r²SCAN gives neutral nickel on the manganese site in tetragonal MnCoNi6 (P4/mmm, No. 123) (32-site supercell) a density of states within about 0.4 eV of the Fermi energy of 0.867 states/eV per atom, a near-EF spin polarization of -65.82 %, a total magnetization of the cell of 37.16 Bohr magnetons and a largest local magnetic moment (spin contribution) of 3.630 Bohr magnetons.
r2SCAN+D3(BJ) gives a neutral B vacancy (site 3 of 4) in B12AsP (R3m) (56-atom cell) a total magnetization of the cell of 1 Bohr magnetons and a largest local magnetic moment (spin contribution) of 0.156 Bohr magnetons.
r²SCAN predicts that a (110)-oriented surface of orthorhombic HfSnS4 (Imma, No. 74) (slab thickness = 10.3 Å) has a γ_surf of 0.43 J/m².
PBE+D3(BJ) predicts that a two-dimensional crystal of monoclinic WMoS3Se (Cm, No. 8) (1-layer) (remark: doubtful) has an ionization potential (IP) of 5.84 eV.
GGA-PBEsol gives a (101) film of Al2Cu (about 10 Å thick, with Ru for the outermost Cu) an E_vac − EF of 4.67 eV.
GGA-PBE predicts that kesterite Cu2ZnSnSe4 (I-4) (remark: doubtful: the k-points may have missed a band edge, or a crossing of bands) has a calculated maximum bandgap in the neighbourhood of the Fermi energy of 0.523 eV and a calculated gap between the highest occupied and lowest unoccupied levels of 0.025 eV. Measurements on it find a band gap of 1.0 eV (tetragonal).
PET-OMAD-S (machine-learned potential) gives a (010)-oriented surface of orthorhombic TiTaW2 (Cmm2, No. 35) (slab thickness = 4.6 Å) a γ_surf of 2.72 J/m².
PET-MAD-S 1.6 (machine-learned potential) predicts that neutral silicon on the carbon site in 2H-SiC (36-atom supercell, C-rich conditions) has an E_f of 5.36 eV.
GGA-PBEsol gives a (11-20)-oriented surface of rhombohedral TiTaC2 (R-3m, No. 166) (slab thickness = 9.3 Å) a density of states within about 0.2 eV of the Fermi energy of 0.375 states/eV per atom.
PET-OMAD-S (machine-learned potential) predicts that triclinic TaNbRe2Si8 (P-1, No. 2) has a K0 of 198 GPa.
GGA-PBEsol predicts that Cd5STe4 (Imm2) has a formation enthalpy of -0.41 eV per atom.
r²SCAN predicts that monoclinic Zr2Mo3WN6 (Cm, No. 8) has a V/N of 10.8 Å3/atom.
LAK gives a (110)-oriented surface of zinc-blende AlN (slab thickness = 7.8 Å) an electron affinity of 2.80 eV. Experimentally, AlN (phase not stated) has an electron affinity of 1.9 eV (clean surface, approximate).
GGA-PBE predicts that a (100)-oriented surface of monoclinic WMo2Ni2 (C2/m, No. 12) (slab thickness = 4.0 Å) has an E_vac − EF of 4.75 eV.
r²SCAN predicts that tungsten replacing tantalum in rhombohedral TaNb3C3 (R3m, No. 160) (1 in every 4 substituted) has a density of states within about 0.4 eV of the Fermi energy of 0.338 states/eV per atom.
HSE06@PBE predicts that a (110) thin film of GaP (about 10 Å thick, with arsenic in place of the outermost phosphorus) has an ionization potential (IP) of 5.40 eV.